Computed values

formula	space group	method	remark	density of states within about 0.2 eV of the Fermi level [states/eV per atom]
MnMo₂Ti₃	R3̄m, no. 166	HSEsol	doubtful: the k-mesh, or the interpolation on it, may be too coarse	0.599
Ag₄BaMg₂	I4/mmm, no. 139	PBEsol	doubtful	0.328